Computed values

Q: What does r2SCAN meta-GGA give for LaCuSnS$_3$ (space group Cmcm)?
A: The calculated SOC-corrected minimum direct gap is 1.69 eV.

Q: What does HSE06 hybrid DFT give for a V$_\text{N}$ center in Sr$_2$CaBN$_3$ (space group P4/mmm) (Wyckoff site 1a, x = 0, y = 0, z = 0) (remark: further charges may be stable)?
A: The trap level E$_t$ − E$_v$ (3+/2+) is 0.40 eV, the trap depth E$_c$ − E$_t$ (3+/2+) is 1.30 eV, the trap level E$_t$ − E$_v$ (2+/+) is 1.23 eV, the trap depth E$_c$ − E$_t$ (2+/+) is 0.47 eV, the trap level E$_t$ − E$_v$ (+/0) is 1.70 eV and the trap depth E$_c$ − E$_t$ (+/0) is 0.00 eV.

Task: estimate the HSE06 hybrid DFT result for a random alloy of Mo(S$_{0.3715}$Se$_{0.6285}$)$_2$ (space group R3m).
Answer: conduction band edge near k = (0.33, 0.34, 0.5) relative to the VBM 1.50 eV and conduction band edge near k = (0.33, 0.33, 0) relative to the VBM 1.51 eV

Q: What does r2SCAN meta-GGA give for the (100) PbP$_7$ surface (space group P2$_1$/c) (P-terminated, with P and Pb beneath)?
A: The change in distance of the outermost P atoms from the slab midplane on relaxation is -0.10 Å.

Q: What does r2SCAN+rVV10 with HSE06 band edges give for a Tb$_\text{Cs}$ center in Cs$_3$Tb$_2$DyS$_6$ (space group C2/m) (Wyckoff position 4g (0, 0.33, 0)) (remark: further charges may be stable; 4f levels left out)?
A: The trap level E$_t$ − E$_v$ (2+/+) is 2.37 eV and the trap depth E$_c$ − E$_t$ (2+/+) is 0.63 eV.

Q: What does r2SCAN+rVV10 with HSE06 band edges give for Zn on Te's site in Mg2ZnTe3 (space group Cc) (site 4a at 0.38 0.08 0.14, in the growth that favours it most)?
A: The energy of formation for net charge +2 with the electron chemical potential at the VBM is 0.67 eV, the energy of formation for net charge +1 with the electron chemical potential at the VBM is 1.73 eV, the energy of formation for net charge 0 with the electron chemical potential at the VBM is 2.96 eV, the energy of formation for net charge -1 with the electron chemical potential at the VBM is 5.02 eV, the energy of formation for net charge -2 with the electron chemical potential at the VBM is 7.66 eV and the energy of formation for net charge -3 with the electron chemical potential at the VBM is 11.15 eV.

Task: estimate the r2SCAN meta-GGA result for an Al$_\text{Si}$-B$_\text{Si}$ pair in sinoite (disilicon dinitride oxide).
Answer: trap level E$_t$ − E$_v$ (0/-) 0.47 eV and trap level E$_t$ − E$_v$ (-/2-) 1.54 eV

Q: What does r2SCAN with HSE06 band edges give for Se on Sb's site in half-Heusler ScNiSb (space group F-43m) (in the growth that favours it most)?
A: The energy of formation for net charge +1 with the electron chemical potential at the VBM is 1.02 eV and the energy of formation for net charge 0 with the electron chemical potential at the VBM is 1.38 eV.

Task: estimate the r2SCAN+rVV10 with HSE06 band edges result for interstitial H in BaTe2F10 (space group C2/c).
Answer: ZPL energy for hole capture by the -1 charge state 3.73 eV, lattice relaxation energy for hole capture by the -1 charge state 2.48 eV, emission peak energy for radiative hole capture in charge state -1 1.25 eV and FWHM at 300 K of the luminescence from hole capture by a centre of charge -1 0.87 eV

Task: estimate the HSE06 hybrid DFT result for a Ge$_\text{Si}$-H$_\text{i}$ pair in 4H-silicon carbide (space group P6$_3$mc).
Answer: metastable trap level E$_t$ − E$_v$ (+/0) 2.39 eV, metastable trap depth E$_c$ − E$_t$ (+/0) 0.75 eV, metastable trap level E$_t$ − E$_v$ (0/-) 1.22 eV and metastable trap depth E$_c$ − E$_t$ (0/-) 1.92 eV

Q: What does HSE06 hybrid DFT give for the (100) surface of BaAg2SnSe2S2 (space group C2) (ending in Ag over SeS, from the bulk band edges)?
A: The EA is 3.89 eV.

Task: estimate the r2SCAN+rVV10 result for a random alloy of Zr$_{0.952}$Mo$_{0.048}$S$_2$ (space group P$\bar{3}$m1).
Answer: ΔE$_{mix}$ 12.3 meV/atom, Ω (regular solution model) 0.813 eV per shared site, net magnetic spin moment μ$_{spin}$ 0.03 μ_B/atom, density ρ 3.80 g/cm3 and relative volume of mixing ΔV$_{mix}$/V$_{Vegard}$ 0.3 %